DFT results

According to r²SCAN, a Lu₂HgO₄(001) slab in C2/m has an ionization potential (semilocal DFT) of 6.57 eV and a semilocal EA of 4.09 eV.
According to r²SCAN+rVV10, TlCuTe in P4/nmm has a mass density of 8.43 g/cm3, an energy relative to competing phases of 65 meV per atom, an energy of cohesion of 3.13 eV atom⁻¹ and a Fermi-level density of states of 0.07 per eV per atom.
According to r²SCAN, a thiospinel CuIr₂S₄(100) slab (remark: on the second side of (100), O next to Ir, H to S) has a H₂O dissociation barrier starting from the gas-phase molecule at the r2SCAN level of 0.16 eV and a r2SCAN saddle-point energy for H₂O dissociation of 0.164 eV.
According to r²SCAN, KAg₄Te₃ in P4/mmm has a mass density of 6.39 g/cm3, an energy relative to competing phases of 21 meV per atom, an energy of cohesion of 2.74 eV atom⁻¹ and a Fermi-level density of states of 0.32 per eV per atom.
According to r²SCAN, HfOs in Pm-3m has a theoretical E_gap of 0.0 eV.
At the HSE06 level, Ba₃GeO₅ in I4/mcm shows a theoretical E_gap of 4.6 eV.
According to HSE06 with spin-orbit coupling, ordered PbZr₀.₈Ti₀.₂O₃ in Cm has an Eg(HSE06) − Eg(HSE06+SOC) of 0.24 eV.
According to RPA, on RPBE's structures, a Pd₂Au₃In₃(0001) slab in P-62m (sites: 1) (remark: relaxed again to a volume 9% larger than its try's) has an adsorption energy of CO in the random phase approximation of -0.84 eV.
At the r²SCAN level, HfMoO₄ in C2/m shows a G-modulus of 71 GPa and an elastic modulus (E) of 184 GPa.
At the r²SCAN level, spinel HgAl₂S₄ shows a formation energy from the elements of -1.0 eV atom⁻¹.
At the r²SCAN level, Pr₂Ni₂Au in Cmmm shows a mass density of 9.44 g/cm3, an energy relative to competing phases of 12 meV per atom and a Fermi-level density of states of 0.79 per eV per atom.
According to r²SCAN, V₄Pt₂CN in P-3m1 has an atomic volume of 12 Å^3/atom.